{"compound": "Y2Au4Al", "space_group": "R-3m, rhombohedral", "method": "r2SCAN", "absorption cross section per particle volume (C_abs/V) for a small sphere immersed in water, 400 to 700 nm [μm²/μm³]": 22, "absorption cross section per particle volume (C_abs/V) for a small sphere immersed in water, 700 to 1350 nm [μm²/μm³]": 5.9}
{"compound": "V2CoNi9", "space_group": "P4/mmm, tetragonal", "method": "r2SCAN", "mean Bader charge on vanadium atoms [e]": 1.16, "mean Bader charge on cobalt atoms [e]": 0.26, "mean Bader charge on nickel atoms [e]": -0.29}
{"compound": "Co2RhGa3", "space_group": "P4/mmm, tetragonal", "method": "r2SCAN", "largest local spin moment inside an integration sphere [μ_B]": 0.77}
{"compound": "CaRhPdAl5", "space_group": "Imm2", "method": "r2SCAN", "Rh–Al nearest-neighbor distance [Å]": 2.37, "Pd–Al nearest-neighbor distance [Å]": 2.41, "Ca–Pd nearest-neighbor distance [Å]": 3.20}
{"compound": "Mn2Co", "space_group": "Imma, orthorhombic", "method": "r2SCAN", "shortest Co–Co distance [Å]": 2.47, "Mn–Co nearest-neighbor distance [Å]": 2.50, "shortest Mn–Mn distance [Å]": 2.53}
{"compound": "TlCoSbCl6", "space_group": "P312", "method": "r²SCAN+U+rVV10", "electron effective mass in the ab plane [m_0]": 14, "m_e*[001] [m_0]": 45}
{"compound": "Rb5Hg19", "space_group": "I4/m", "method": "r2SCAN", "theoretical band gap including spin-orbit coupling [eV]": 0.00}
{"compound": "CaLaPd2P2", "space_group": "P-3m1, trigonal", "method": "r2SCAN", "bulk resistivity times mean free path along the axis where the product is largest [×10⁻¹⁶ Ω m²]": 769}
{"compound": "Ni6Zn5In", "space_group": "Immm, orthorhombic", "method": "r2SCAN", "density of states at the Fermi level [per eV per atom]": 0.30}
{"compound": "Rb2CuInCl6", "space_group": "Fm-3m, cubic", "method": "r²SCAN+rVV10", "electron band mass [m_0]": 0.27}
{"compound": "Hf3C2N", "space_group": "Immm, orthorhombic", "method": "r2SCAN", "mean imaginary dielectric constant ε₂ due to interband transitions at wavelengths of 800 to 2500 nm": 4.9}
{"compound": "Zr4GaC2As", "space_group": "P-6m2, hexagonal", "method": "r2SCAN", "Re ε_r at 633 nm wavelength": 5.8, "imaginary part of the dielectric function at 633 nm": 15}
{"compound": "Cu(VO)2(PO4)2", "space_group": "P21/c, monoclinic", "method": "r²SCAN+U", "electron band mass [m_0]": 13.00}
{"compound": "Ta2RuB2", "space_group": "P4/mbm", "method": "r2SCAN", "volume per atom [Å3/atom]": 11.8}
{"compound": "Zr2MoIr", "space_group": "Fm-3m, cubic", "method": "r2SCAN", "imaginary dielectric function ε_2 (interband only) at 3 eV": 28, "imaginary dielectric function ε_2 (interband only) at 5 eV": 12}
{"compound": "Pt5CdGe", "space_group": "P4/mmm, tetragonal", "method": "r2SCAN", "imaginary dielectric function ε_2 (interband only) at 3 eV": 12, "imaginary dielectric function ε_2 (interband only) at 5 eV": 6.2}
{"compound": "CuSnF6", "space_group": "P-1, triclinic", "method": "r2SCAN", "number of 2p electrons per fluorine atom in filled states": 5.6, "band center ε_2p − E_VBM of occupied F states [eV]": -4.12}
{"compound": "Zr2CrPd", "space_group": "P4/mmm", "method": "r2SCAN", "remark": "metallic, and in good metals electrons carry most of the heat", "bulk modulus divided by modulus of rigidity": 2.51, "compressional wave velocity [km/s]": 4.76, "shear-wave speed c_s [km/s]": 2.43, "average speed of sound [km/s]": 2.72, "Debye temperature T_D [K]": 308, "minimum phonon thermal conductivity [W/m·K]": 0.77}
{"compound": "Sr4Sb2O9", "space_group": "P21/c", "method": "HSE06", "theoretical min. direct gap [eV]": 3.83, "theoretical band gap including spin-orbit coupling [eV]": 3.78, "theoretical minimum direct band gap with spin-orbit coupling [eV]": 3.83}
{"compound": "Mn3N4", "space_group": "Pnma, orthorhombic", "method": "r2SCAN", "density of states at the Fermi level [per eV per atom]": 0.19}
{"compound": "YCoCuSi2", "space_group": "I-4m2", "method": "r2SCAN", "imaginary dielectric function ε_2 (interband only) at 3 eV": 12, "imaginary dielectric function ε_2 (interband only) at 5 eV": 10}
{"compound": "Sc6CoRu", "space_group": "I4/mmm, tetragonal", "method": "r2SCAN", "reflectance trough wavelength [nm]": 410, "dip reflectance [%]": 43}
{"compound": "Zr4SiC2Sb", "space_group": "P-6m2", "method": "r2SCAN", "imaginary dielectric function ε_2 (interband only) at 3 eV": 14, "imaginary dielectric function ε_2 (interband only) at 5 eV": 8.8}
{"compound": "Co2PdS4", "space_group": "Fd-3m, cubic", "method": "HSE06", "theoretical band gap [eV]": 0.00}